DFT results

Compound, Case, Method, Remark, net Ru deposition per ALD cycle at 400 °C [atoms/nm²]
thermal Ru ALD on Ru(10-15) using Ru(C6H6)(chd) followed by O2, "doses: 10 Pa for 2 s then 100 Pa for 10 s, with 5 s purges, chd: 1,3-cyclohexadiene", a mean-field microkinetic model on rev-vdW-DF2 (worse than guessing on published processes), "this model missed its lab check; every site acts as a step edge in the model; the precursor already loosens a ligand as it lands; the model has no sink for the precursor's carbon, so any that stays limits growth; saturation is unsure, as dense layers rebuild the surface; unlimited, CVD-like growth from an endless supply of gas, with solid C favoured", 310